Calculated properties

Calculations on Sc in place of Al paired with O in place of N at the 180° domain wall on (11-20) in wurtzite AlN (the armchair inversion boundary, charge +1, defect at (0.333, 0.667, 0) and (-0.333, 0.333, 0) of the non-polar parent's cell, one defect per 107 Å² of wall) with r2SCAN+rVV10 (remark: not checked against measurements; uncorrected for its images' field, which can attract the wall) yield a trapping energy of the defect at the domain wall, positive if attractive of 0.153 eV and an unsigned energy difference of the defect between the two domains of 0.000 eV.

Calculations on Fe in place of Ti paired with a vacancy of O at the 180° domain wall on (100) in tetragonal PbTiO3 (with a and b clamped to SrTiO3, charge +1, defect at (0.5, 0.5, 0.5) and (0.5, 0, 0.5) of the non-polar parent's cell, one defect per 65 Å² of wall) with LDA on r2SCAN+rVV10 geometries (remark: not checked against measurements; uncorrected for its images' field, which can attract the wall) yield a trapping energy of the defect at the domain wall, positive if attractive of 0.284 eV and an unsigned energy difference of the defect between the two domains of 0.004 eV.